Simulation summary

We ran r²SCAN on Na2RuTeO6 [R3] and found that its electron density of states mass is 9.2 m_e, its effective density of conduction states at 300 K is 7.1e+20 per cm³, its distance to the next conduction band of its spin is 0.09 eV, its distance to the conduction bottom of the other spin is 1.43 eV, its hole mass is 2.7 m_e and its hole density of states mass is 5.7 m_e. When Ga4 Ge1 Rh5 [P4/mmm] is calculated with r²SCAN, the interband ε2 (3 eV) is 13 and the interband ε2 (5 eV) is 5.0. We ran r²SCAN on Au6 Mg1 Sc2 [C2/m] and found that its resistivity times mean free path along worst axis is 20.7 ×10⁻¹⁶ Ω m². When I2 La1 Np1 O2 [P4mm] is calculated with r2SCAN+rVV10, the mean electron mass is 5.60 electron masses. When Mg2 Rh2 Zn1 [P4/mbm] is calculated with r²SCAN, the bulk modulus is 109 GPa. We ran r2SCAN shifted to the HSE06 gap on Rb2BaP2O7 [R32] and found that its refractive index at long wavelengths is 1.54, its electronic permittivity is 2.38, its refractive index at 589 nm is 1.55, its birefringence at long wavelengths is 0.014, its birefringence at 589 nm is 0.014 and its Abbe number is 72. We ran HSE06 on Ba2Cu2O3 [C2/m] and found that its calculated band gap is 3.53 eV. When Mg1 Pd2 Te1 [P4/mmm] is calculated with r²SCAN, the calculated band gap with spin-orbit coupling is 0.00 eV.